Calculated properties

tantalum niobium tungsten carbide (Ta$_2$NbWC$_4$) (P4mm)
functional: HSEsol
calculated electronic band gap: 0.00 eV

Mn2FeWO6 (R3), neutral Cu interstitial, 40-atom cell, from the pure elements
functional: DFT (PBEsol)
defect formation energy: 3.08 eV

Sn$_6$Ge$_5$Si (P3m1), aluminum-for-germanium substitution (AlGe) (site 2 of 5), substituted fraction x = 1/15
functional: optPBE-vdW
density of states within about 0.4 eV of the Fermi energy: 0.133 states/eV per atom

ordered PtS$_{0.5}$SeTe$_{0.5}$ (P2$_1$), ultrathin sheet, 4-layer slab
functional: r²SCAN+rVV10
electron effective mass m*: 0.76 m_e

Y-Au-Zn-Ga compound Y$_2$AuZn$_3$Ga$_4$ (C222), cadmium-for-gallium substitution (CdGa) (site 1 of 3), substituted fraction x = 1/12
functional: DFT (PBEsol)
density of states within about 0.4 eV of the Fermi energy: 0.327 states/eV per atom

Zn$_7$S$_5$Te$_2$ (Cm), neutral sulfur self-interstitial ($\mathrm{S_{i}}$), 28-atom supercell, referenced to the pure elements
functional: DFT (LDA)
remark: doubtful: it includes the strain energy of another functional's geometry
defect formation energy: 1.03 eV

HfZrGa2 (C2), neutral O interstitial, 32-atom cell
functional: DFT (r2SCAN)
density of states within about 0.4 eV of the Fermi energy: 0.456 states/eV per atom

Ti-Fe compound Ti$_2$Fe (I4/mmm), (0 0 1) facet, 9.4 Å thick film
functional: CHGNet 0.3.0 (machine-learned potential)
surface energy: 1.11 J/m^2

Li9NS3 (Pm-3m), Pb substituting for Li (8-fold site), 1 in 36
functional: DFT (r2SCAN)
lattice parameter a: 5.587 Å
mean separation between the doped site and its nearest neighbour (NN): 2.252 Å
relative change in volume per atom: 5.742 %

Ca-Mg-In compound CaMgIn (P4/nmm), (1 0 0) facet, 8.9 Å thick film
functional: r²SCAN+SOC
surface energy: 0.80 J/m^2

Cs$_2$CuBrCl$_6$ (I4/mmm), (1 0 0) facet, 3.7 Å thick film
functional: DFT (r2SCAN)
surface energy: 0.14 J/m^2

Hf$_3$NbCN$_2$ (I4mm)
functional: BEEF-vdW
density of states within about 0.2 eV of the Fermi energy: 0.379 states/eV per atom

CsRb$_2$TaS$_2$Se$_2$ (Fmm2)
functional: DFT (LDA)
electron effective mass m*: 1.07 m_e

zirconium oxide (Zr$_3$O$_2$) (R$\bar{3}$c), (10$\bar{1}$1) facet, 13.8 Å thick film
functional: MS-PBEl
E$_{vac}$ − E$_F$: 2.75 eV

ruthenium iridium silicide (RuIr$_3$Si$_2$) (Pmc2$_1$), gold-for-iridium substitution (AuIr) (next to 6 Ir, 2 Ru and 5 Si), substituted fraction x = 1/12
functional: TM
remark: doubtful: it includes the strain energy of another functional's geometry
energy of substitution: 1.32 eV

scandium indium selenide (ScInSe$_3$) (Cmc2$_1$)
functional: r²SCAN+D3(BJ)
lattice parameter a: 3.884 Å
unit-cell edge length b: 19.16 Å
lattice parameter c: 6.856 Å
ρ: 5.165 g/cm³
⟨d$_{NN}$⟩: 2.642 Å
mean interatomic distance between indium and its 3 nearest neighbouring atoms: 2.595 Å

calcium lanthanum nitride (CaLa$_4$N$_4$) (I4/m), (1 0 0) facet, 8.2 Å thick film
functional: v2-sregTM
density of states within about 0.2 eV of the Fermi energy: 0.425 states/eV per atom

YScN2 (I41/amd), (001) surface, 11.6 Å film
functional: MS2
ionisation energy: 3.33 eV

ordered PbS$_{0.75}$Se$_{0.25}$ (Pmmm), tellurium-for-selenium substitution (TeSe), substituted fraction x = 1/4
functional: optB88-vdW
remark: doubtful: it includes the strain energy of another functional's geometry
energy of substitution: 0.71 eV

hafnium zirconium titanium nitride (HfZrTi$_4$N$_6$) (P3m1), oxygen-for-nitrogen substitution (ON) (site 2 of 6), substituted fraction x = 1/24
functional: DFT (PBEsol)
density of states within about 0.4 eV of the Fermi energy: 0.391 states/eV per atom

CrMo2CN2 (P-6m2), (11-20) surface, 8.5 Å film
functional: hybrid DFT (HSE06)
density of states within about 0.2 eV of the Fermi energy: 0.329 states/eV per atom

manganese iron germanide (MnFe$_2$Ge) (F$\bar{4}$3m)
functional: hybrid DFT (HSE06)
remark: doubtful: it includes the strain energy of another functional's geometry
E$_{form}$: 0.19 eV/atom

francium mercury arsenide (Fr$_4$HgAs$_2$) (C2/m)
functional: hybrid DFT (HSE06)
calculated electronic band gap: 0.70 eV

calcium iron platinum oxide (Ca$_4$FePtO$_8$) (Cmmm)
functional: hybrid DFT (HSE06)
highest spin magnetic moment among all atomic sites: 3.527 μ_B

lanthanum aluminum telluride (La$_6$AlTe$_2$) (P$\bar{6}$2m), (10$\bar{1}$0) facet, 14.9 Å thick film
functional: DFT (PBEsol)
surface energy: 0.78 J/m^2

yttrium copper oxide (Y$_2$Cu$_2$O$_5$) (C2/m), (1 0 0) facet, 22.9 Å thick film
functional: hybrid DFT (HSE06)
calculated electronic band gap: 0.00 eV

U-W compound U$_2$W (I4/mmm)
functional: DFT (r2SCAN)
E$_{form}$: 0.25 eV/atom

Na4HgP2 (R-3m), (11-20) surface, 12.4 Å film
functional: revTPSS
electron affinity (EA): 2.68 eV

Pt2Sn3 (P63/mmc)
functional: WC
density of states within about 0.4 eV of the Fermi energy: 0.340 states/eV per atom

barium iridium zinc nitride (Ba$_2$IrZnN) (P4/mmm)
functional: DFT (r2SCAN)
density of states within about 0.4 eV of the Fermi energy: 0.493 states/eV per atom

TiMo2Ga2 (P4/mbm), (100) surface, 16.7 Å film
functional: DFT (PBEsol)
density of states within about 0.2 eV of the Fermi energy: 0.658 states/eV per atom

Sc$_5$Sb$_2$P$_2$Se (C2/m)
functional: PET-OMat-S (machine-learned potential)
E$_{form}$: -1.28 eV/atom